Computed values

Compound	Space group	Theory	Result
Y2Pd5Au	Pbam	r²SCAN	ħω_p 3.97 eV; root-mean-square Fermi velocity 7.58 ×10⁵ m/s; resistivity–mean free path product (ρλ) 24.9 ×10⁻¹⁶ Ω m²; minimum plasma frequency 3.43 eV; plasma frequency along the direction where it is highest 4.27 eV; product of resistivity and electron mean free path along the most favourable axis 21.8 ×10⁻¹⁶ Ω m²
CrMnGa	I4mm	r²SCAN	Cr 3d PDOS per atom integrated over occupied states 5.1; occupied Cr 3d band center relative to the Fermi level -2.40 eV; Mn 3d PDOS per atom integrated over occupied states 5.6; occupied Mn 3d band center relative to the Fermi level -3.25 eV; Ga 4s PDOS per atom integrated over occupied states 1.2; occupied Ga 4s band center relative to the Fermi level -7.38 eV
Ca2MnF6 (calcium manganese fluoride)	P42/mnm, #136	r2SCAN+U	B/G 3.09; longitudinal elastic wave velocity (v_l) 6.05 km/s; transverse speed of sound 2.88 km/s; Debye sound velocity v_D 3.24 km/s; θ_D 391 K; κ_L,min 1.1 W/(m·K)
Y4Pd3Ga16 intermetallic	P4/mmm, #123	r²SCAN	enthalpy of formation -0.6 eV/atom
LuPtGe (lutetium platinum germanide)	Pnma, #62	r²SCAN	Pt–Ge nearest-neighbor distance 2.52 angstrom; Lu–Pt nearest-neighbor distance 2.95 angstrom
Sc3Zr2 intermetallic	R-3m, #166	r²SCAN	Sc–Zr nearest-neighbor distance 3.16 angstrom; minimum Sc–Sc interatomic distance 3.23 angstrom
Sc2Zn3Ga intermetallic	Fmmm, #69	r²SCAN	minimum Zn–Zn interatomic distance 2.46 angstrom; Zn–Ga nearest-neighbor distance 2.49 angstrom; Sc–Zn nearest-neighbor distance 2.94 angstrom; Sc–Ga nearest-neighbor distance 2.96 angstrom
AuSc5Se4 (gold scandium selenide)	I4/m, #87	r²SCAN	elastic tensor component C11 163 GPa; elastic tensor component C12 48.8 GPa; elastic tensor component C13 31.0 GPa; elastic tensor component C33 198 GPa; elastic tensor component C44 35.0 GPa; elastic tensor component C66 47.6 GPa